Calculated properties

PBEsol on r2SCAN geometries run on B2Zr (P6/mmm), hafnium impurity atoms dissolved, rich limits set by the pure elements or spontaneous vacancies, ignoring other compounds (remark: the same calculation in r2SCAN missed its lab check; may not be converged with the cell's size; this route is in doubt) finished: equilibrium activation energy of diffusion by Zr vacancies, from its most stable site (Zr-rich) = 12.01 eV, equilibrium activation energy of diffusion by Zr vacancies, from its most stable site (B-rich) = 8.77 eV
ωB97M-V//ωB97X-D3(BJ) run on the gas-phase ligand exchange Sc(MeCp)3 + AlCl3 → Sc(MeCp)2Cl + Al(MeCp)Cl2 (remark: not checked against measurements) finished: transition-state enthalpy at 298 K (relative to the separated reactants, singlet path, step 1 of 2) = -83.7 kJ/mol
RPBE on r2SCAN geometries run on initially clean Cu(111) with 1.5 H atoms added per nm², recoil ejection of Cu from the surface, kick along the outward normal to the Cu atom, which has 9 Cu-Cu and 1 Cu-H bonds to the surface and lies 0.96 Å below the highest atom, 0.66 nm² cell at 0 K (remark: the same calculation in r2SCAN missed its lab check on differences between elements' cohesive energies) finished: frozen-atom removal energy (to take neutral Cu far away with every atom frozen) = 3.64 eV
r2SCAN meta-GGA run on AlAs (F-43m), H_i at the 30° As-core Shockley partial, Burgers vector 1/6⟨112⟩, line along ⟨110⟩, glide plane (111), core structure: glide set, with its core atoms paired along the line, one defect per 16.1 Å of line finished: distance from H to its nearest atom (in the bulk, charge -1) = 1.85 Å, Löwdin charge of H (in the bulk, charge -1) = -0.24 e
HSE06 on r2SCAN geometries run on amorphous indium-zinc oxide (1:2 In:Zn), O atom (bonded to 4 Zn; 3.30 Å from the defect) at an O vacancy (charge +2; the missing O was bonded to 1 In and 3 Zn; nearest metals Zn at 1.8 Å, In at 2.5 Å, Zn at 2.5 Å, Zn at 2.6 Å and In at 3.3 Å) (remark: such values missed their lab check; a learned potential made the glass; includes a lasting rearrangement of the glass; the sign means little, as η is near 1) finished: quadrupole coupling C_Q of ¹⁷O = 1.90 MHz
HSE06-D3(BJ)//r2SCAN+rVV10 with a CCSD(T) cluster correction run on β-Si3N4(0001) with 6.0 F and 6.0 NH per nm², etch step (*N)2SiF2 + Cl(g) → (*N)SiClF2 + *N• (Cl• breaking the Si-N back bond, from the Si side; once the site has reacted with 1 HF; the site also has a dative bond to *NH2), 1.50 nm² cell (remark: this method missed its lab check on barriers; any barrier to the etchant's arrival is left out; semilocal DFT tends to lower or remove radicals' barriers; the gas has taken charge in one state, which semilocal DFT tends to put too low; the saddle covers only a later part of the step; the saddle may be that of another motion) finished: activation barrier (from the adsorbed state) = 0.23 eV, overall barrier (largest rise from any state to a later one) = 0.28 eV
PBEsol on HSE06 geometries run on α-Al2O3 (R-3c), C on Al's site next to Ca on Al's site, charge -3, spin 1/2, about C1 symmetry, nucleus: O with 4 Al at 1.85 to 1.99 Å, 2.39 Å from the atom with the most spin finished: isotropic ¹⁷O hyperfine coupling a = -19.6 MHz, axial ¹⁷O hyperfine coupling b (A∥ = a + 2b) = -5.27 MHz, quadrupole coupling eQVzz/h of ¹⁷O = 2.41 MHz, net spin on the atom (in its Voronoi cell) = 0.033 electrons
PBEsol on HSE06 geometries run on wurtzite ZnO (P63mc), Ag on Zn's site next to a vacancy of Zn, charge -2, spin 1/2, about Cs symmetry, nucleus: Zn with 4 O at 1.89 to 2.00 Å, 2.96 Å from the atom with the most spin, mean of 2 alike (remark: the isotropic part lacks core polarization) finished: isotropic ⁶⁷Zn hyperfine coupling a = -3.33 MHz, axial ⁶⁷Zn hyperfine coupling b (A∥ = a + 2b) = 0.66 MHz
DFT-LDA run on wurtzite AlN alloyed with Mg and Hf at 8.33% and 8.33% of the cation sites, respectively, (0001) film at +1% biaxial strain, one quasi-random Al40Mg4Hf4N48 cell, uniform polarization reversal through the layered hexagonal structure (remark: the same calculation in r2SCAN+rVV10 missed its lab check; real films switch at far lower fields) finished: intrinsic coercive field from the path's steepest slope (forward) = 22.8 MV/cm, intrinsic coercive field from the path's steepest slope (backward) = 22.3 MV/cm
r2SCAN+rVV10 run on pristine W(110) slab, band of the bend of CH bonded to two C and two W (mixed with the bend of CH bonded to two C and W; C-C stretch of CH bonded to two C and W; the 2nd highest in wavenumber of 5 such; one mode per cell) at the reacting site after the step RuCp2 → Ru(C5H5)* + C5H5*, 1.1 nm² cell (remark: such values missed their lab check in r2SCAN+rVV10; the product may have lower forms) finished: harmonic wavenumber = 1035 cm-1
HSE06 on r2SCAN geometries run on amorphous In-Ga-Zn oxide (In:Ga:Zn = 5:1:6), H atom (neighbours Zn at 1.68 Å (which has 3 O), Zn at 1.77 Å (4 O); nearest O at 2.55 and 2.73 Å; H at 1.73 Å) at two interstitial H from a split H2 (charge 0; as one H on metal and a hydroxyl; the metals nearest to either H are Zn at 1.7 Å, Zn at 1.8 Å, In at 2.7 Å, Zn at 2.7 Å and Zn at 2.7 Å) (remark: such values missed their lab check, which had only other elements; a learned potential made the glass) finished: quadrupole coupling C_Q of ²H = 0.046 MHz, field-gradient asymmetry η = 0.81
r2SCAN meta-GGA run on amorphous mixed oxide of indium, gallium and zinc in the atomic proportions 3:2:1, O atom (bonded to 1 In and 2 Ga at 1.81 to 2.10 Å), defect-free, quenched sample 3 (remark: such values missed their lab check; a learned potential made the glass) finished: quadrupole coupling C_Q of ¹⁷O = 5.49 MHz, field-gradient asymmetry η = 0.68
rev-vdW-DF2 run on unmodified HfO2(001) in the monoclinic phase, ordered monolayer of the phosphonic acid C11H26NO3P (R-PO(OH)2 → RPO3H* + H*, R = 11-aminoundecyl, H* on a surface anion), 2.53 molecules per nm², 2 per cell (remark: this kind of calculation missed its lab check; such tilts were far too large; protons moved, so the layer isn't quite the equation's product; includes a rearrangement of the surface) finished: mean tilt of the tails from the surface normal = 62 degrees
r2SCAN+rVV10 run on Q³ α-cristobalite SiO2(101) surface (4.9 SiOH nm⁻²), band of the antisymmetric deformation of CH3 bonded to N (12 modes per cell) at the reacting site after the step Al-O-H* + Hf(NMe2)4 → Al-O-Hf(NMe2)3* + HNMe2 (earlier: AlMe3 monomer binds at O-H and loses Me as CH4, then H2O replaces the grafted group's Me with OH, releasing CH4 (twice)), 1.6 nm² cell (remark: such values missed their lab check in r2SCAN+rVV10; the product may have lower forms) finished: harmonic wavenumber of the band's lowest mode = 1451 cm-1, harmonic wavenumber of the band's highest mode = 1510 cm-1
HSE06 hybrid DFT run on zircon-type O4SiZr, phosphorus–hydrogen defect pair (P_Si–H_i), in its lowest form at each charge (remark: the pair may not be bound; not checked against measurements) finished: change in formation energy at a hydrostatic volume change of -1.5% (charge +2, Fermi level at the valence band top) = 28 meV, change in formation energy at a hydrostatic volume change of +1.5% (charge +2, Fermi level at the valence band top) = -29 meV, change in formation energy at -2% biaxial strain in the (001) plane (charge +2, Fermi level at the valence band top) = 107 meV, change in formation energy at +2% biaxial strain in the (001) plane (charge +2, Fermi level at the valence band top) = -106 meV, change in formation energy at -1% strain under uniaxial stress along [100] in the most favourable orientation (charge +2, Fermi level at the valence band top) = -5 meV, change in formation energy at +1% strain under uniaxial stress along [100] in the most favourable orientation (charge +2, Fermi level at the valence band top) = -59 meV
r2SCAN with a full core hole run on amorphous indium-zinc oxide (5:1 In:Zn), O atom (neighbours In at 2.08 Å (which has 5 O), Zn at 2.11 Å (4 O), In at 2.20 Å (5 O), In at 2.36 Å (6 O); 2.85 Å from the defect) at an O vacancy (charge 0; the missing O was bonded to 2 In and 1 Zn; nearest metals Zn at 1.7 Å, In at 2.1 Å, In at 2.5 Å, Zn at 2.7 Å and In at 3.0 Å), 1 eV broadening, energy scale calibrated to ZnO's measured peak (remark: not checked against measurements; a learned potential made the glass; it may ionize in a larger cell) finished: peak cross-section of the O K-edge absorption (1st of 3 peaks) = 1.24 Mb, peak cross-section of the O K-edge absorption (2nd of 3 peaks) = 0.58 Mb, peak cross-section of the O K-edge absorption (3rd of 3 peaks) = 0.38 Mb